* Fe₂Ga₂S₅ (#164): r2SCAN (remark: not the ground state) computed band gap 0.36 eV
* Al₆P₅Sb (#156), substitutional Se impurity at the P site (site 5 of 5), 1 of 15 replaced: r2SCAN substitution energy 0.78 eV
* In₂Te₈Zn₅ (#119): LDA (remark: doubtful: it includes the strain energy of another functional's geometry) formation energy -0.25 eV/atom
* Ge₂Ru₃Sc₃Si (#189), neutral H in an interstitial position, 27-atom cell, μ_i = μ_i(pure element): LDA (remark: doubtful: it includes the strain energy of another functional's geometry) formation energy -0.45 eV
* Hf4TiN5 (I4/m), (001) surface, 8.9 Å film: HSE06 computed band gap 0.00 eV
* In3Te (R-3m), neutral H interstitial, 28-atom cell: r2SCAN density of states within about 0.4 eV of the Fermi level 0.376 states/eV per atom
* ScZrGa4 (Imm2): PET-OMAD-S (machine-learned potential) bulk modulus 94 GPa
* Ca₂LaMg₃ (#123): HSE06 density of states within about 0.2 eV of the Fermi level 0.798 states/eV per atom
* chalcopyrite AgAlS₂ (#122), substitutional Mo impurity at the Ag site, 1 of 8 replaced: HISS computed widest gap near the Fermi level 1.512 eV, computed gap between filled and empty levels 1.512 eV, net spin moment of the cell 5 μB, largest spin moment on one atom 3.485 μB; vs experimental value: undoped AgAlS2 (chalcopyrite, I-42d): band gap = 3.13 eV
* AlGe₂La₂ (#127), neutral H in an interstitial position, simulation box of 30 atoms: PBEsol density of states within about 0.4 eV of the Fermi level 0.494 states/eV per atom
* FeMn₃Ni₂ (#123): PET-OMat-S (machine-learned potential) formation energy 0.01 eV/atom
* BiInTi₆ (#200), neutral He in an interstitial position, simulation box of 32 atoms: r2SCAN density of states within about 0.4 eV of the Fermi level 1.357 states/eV per atom